Simulation summary

Task: estimate the r2SCAN meta-GGA result for delafossite CuInO2 (R-3m).
Answer: average longitudinal optical (LO) phonon energy 60 meV

Task: estimate the r2SCAN+rVV10 and r2SCAN result for InSbSe (Cm, No. 8).
Answer: average longitudinal optical (LO) phonon energy 17 meV

Task: estimate the r2SCAN meta-GGA result for Ba2AgO2F (R-3m).
Answer: average longitudinal optical (LO) phonon energy 36 meV

Q: What does r2SCAN+rVV10 and r2SCAN give for orthorhombic germanium disulfide (Fdd2, No. 43)?
A: The average longitudinal optical (LO) phonon energy is 35 meV.

Task: estimate the r2SCAN+rVV10 and r2SCAN result for SrMg$_2$Sb$_2$ (P$\bar{3}$m1, No. 164).
Answer: average longitudinal optical (LO) phonon energy 25 meV

Q: What does r2SCAN meta-GGA give for Ag2CdGeS4 (I-42m)?
A: The average longitudinal optical (LO) phonon energy is 31 meV.

Task: estimate the r2SCAN meta-GGA result for Sr$_4$Zr$_4$O$_{11}$ (P1, No. 1).
Answer: average longitudinal optical (LO) phonon energy 65 meV

Q: What does r2SCAN meta-GGA give for BeP2 (P41212)?
A: The average longitudinal optical (LO) phonon energy is 67 meV.

Task: estimate the r2SCAN+rVV10 and r2SCAN result for SrZnSb (C2/m, No. 12).
Answer: average longitudinal optical (LO) phonon energy 19 meV

Q: What does r2SCAN meta-GGA give for lanthanum diphosphide (Cc, No. 9)?
A: The average longitudinal optical (LO) phonon energy is 29 meV.

Q: What does r2SCAN meta-GGA give for TiRuTe (F$\bar{4}$3m, No. 216)?
A: The average longitudinal optical (LO) phonon energy is 37 meV.

Task: estimate the r2SCAN meta-GGA result for La$_2$O$_2$(O$_2$) (C2/m, No. 12).
Answer: average longitudinal optical (LO) phonon energy 60 meV

Task: estimate the r2SCAN+rVV10 and r2SCAN result for SrMg$_2$BiSb (P3m1, No. 156).
Answer: average longitudinal optical (LO) phonon energy 23 meV

Task: estimate the r2SCAN+rVV10 and r2SCAN result for Ga$_2$TeS$_4$ (I4/m, No. 87).
Answer: average longitudinal optical (LO) phonon energy 32 meV

Task: estimate the r2SCAN meta-GGA result for Ba$_3$MoO$_6$ (C2/m, No. 12).
Answer: average longitudinal optical (LO) phonon energy 58 meV

Q: What does r2SCAN+rVV10 and r2SCAN give for AsS2 (P-1)?
A: The average longitudinal optical (LO) phonon energy is 28 meV.

Task: estimate the r2SCAN meta-GGA result for Ga2SnO4 (Ama2).
Answer: average longitudinal optical (LO) phonon energy 42 meV

Task: estimate the r2SCAN+rVV10 and r2SCAN result for InAlSe$_3$ (Cmc2$_1$, No. 36).
Answer: average longitudinal optical (LO) phonon energy 27 meV

Task: estimate the r2SCAN meta-GGA result for ordered Sn$_{0.5}$Ge$_{0.25}$Si$_{0.25}$ (I$\bar{4}$2d, No. 122).
Answer: average longitudinal optical (LO) phonon energy 32 meV

Task: estimate the r2SCAN meta-GGA result for CsNaTiF$_6$ (Pbcm, No. 57).
Answer: average longitudinal optical (LO) phonon energy 31 meV

Task: estimate the r2SCAN+rVV10 and r2SCAN result for Ba$_2$MgSb$_2$ (Cmc2$_1$, No. 36).
Answer: average longitudinal optical (LO) phonon energy 19 meV

Q: What does r2SCAN+rVV10 and r2SCAN give for Ba$_2$OS (Pmn2$_1$, No. 31)?
A: The average longitudinal optical (LO) phonon energy is 39 meV.

Q: What does r2SCAN meta-GGA give for CaAg$_2$O$_4$ (I4$_1$/a, No. 88)?
A: The average longitudinal optical (LO) phonon energy is 48 meV.

Task: estimate the r2SCAN meta-GGA result for MgSc$_2$HfS$_6$ (R3, No. 146).
Answer: average longitudinal optical (LO) phonon energy 44 meV

Task: estimate the r2SCAN+rVV10 and r2SCAN result for Ge$_3$SeS$_2$ (P2$_1$/m, No. 11).
Answer: average longitudinal optical (LO) phonon energy 29 meV

Task: estimate the r2SCAN meta-GGA result for Sr$_3$ErRhO$_6$ (R$\bar{3}$c, No. 167).
Answer: average longitudinal optical (LO) phonon energy 52 meV

Q: What does r2SCAN+rVV10 and r2SCAN give for Ag$_2$CdSiTe$_2$Se$_2$ (Fmm2, No. 42)?
A: The average longitudinal optical (LO) phonon energy is 20 meV.

Q: What does r2SCAN+rVV10 and r2SCAN give for Ca$_4$Sb$_2$Te (I$\bar{4}$2d, No. 122)?
A: The average longitudinal optical (LO) phonon energy is 25 meV.

Task: estimate the r2SCAN+rVV10 and r2SCAN result for SiAsSe (Pnna, No. 52).
Answer: average longitudinal optical (LO) phonon energy 24 meV

Task: estimate the r2SCAN meta-GGA result for Tb$_3$CuSnS$_7$ (P6$_3$, No. 173).
Answer: average longitudinal optical (LO) phonon energy 32 meV

Task: estimate the r2SCAN+rVV10 and r2SCAN result for BaSrAs2 (P-62m).
Answer: average longitudinal optical (LO) phonon energy 20 meV

Q: What does r2SCAN meta-GGA give for BaNd$_2$ZnO$_5$ (I4/mcm, No. 140)?
A: The average longitudinal optical (LO) phonon energy is 57 meV.